Simulation summary

HSE06 run on monoclinic Cu2CeSrO4 (space group C2/c) finished: calculated band gap = 2.7 eV
r²SCAN run on LaLuO2Br2 (space group Pmma) finished: calculated band gap = 4.8 eV
HSE06 run on orthorhombic AlK5S4 (space group I222) finished: calculated band gap = 3.3 eV
HSE06 run on tetragonal GaInHgS4 (space group I-4) finished: calculated band gap = 2.4 eV [expt.: GaInHgS4 (hexagonal): band gap 2.3 eV]
HSE06 run on α-GeSe (space group Pnma) finished: calculated band gap = 0.8 eV [expt.: band gap 1.16 eV (orthorhombic)]
r²SCAN run on orthorhombic TiGeO4 (space group Pnc2) finished: calculated band gap = 2.9 eV
HSE06 run on orthorhombic Th2CeO6 (space group Immm) finished: calculated band gap = 3.5 eV
r²SCAN+rVV10 run on tetragonal Mg2K2Te3 (space group I-4m2) finished: calculated band gap = 2.3 eV